Simulation summary

Compound; Space group; Functional; Bulk modulus [GPa]
AgCd3; P-6m2, hexagonal; DFT (r2SCAN); 68
Na2SiTeO6; R3; DFT (r2SCAN); 103
Ca3Pt4Ge4; Immm, orthorhombic; DFT (r2SCAN); 113
CuC3N4H5S; P2_1/c, monoclinic; r2SCAN+rVV10; 21
CoAlSi; P2_1/m, monoclinic; DFT (r2SCAN); 153
Sc6S5; C2/m, monoclinic; DFT (r2SCAN); 96
RbNaS; P4/nmm; DFT (r2SCAN); 25
KAlTe2; I4/mcm, tetragonal; r2SCAN+rVV10; 24
Ta4BeB3; Amm2, orthorhombic; DFT (r2SCAN); 275
YNi5Zn7; Imm2, orthorhombic; DFT (r2SCAN); 132
BaGdCuO2(BO3); P4bm, tetragonal; DFT (r2SCAN); 119
Cr3Ge; Pm-3n; DFT (PBEsol); 253